Calculated properties

Crystal; Case; Method; Remark; Vacuum level at the polarization's positive face minus that at its negative face [eV]
free-standing (111) slab of polar orthorhombic (Pca21) ZrO₂ with 2 cation layers; spontaneous polarization along c, positive termination takes up 1 OH⁻ and negative termination 1 H⁺, both per 46 Å²; LDA on r²SCAN+rVV10 geometries; "not checked against measurements; sensitive to the arrangement of H"; 0.31
free-standing (001) slab of polar orthorhombic (Pca21) Hf₀.₅Zr₀.₅O₂ with 6 cation layers; polar axis c, Hf and Zr in alternate planes, with 2 × (O replaced by NH) on each face per 26 Å² cell, faces named by its polarization as cut; r²SCAN+rVV10; "not checked against measurements; the film left that phase as it relaxed, and what it became depends on the search; sensitive to the arrangement of H"; 0.00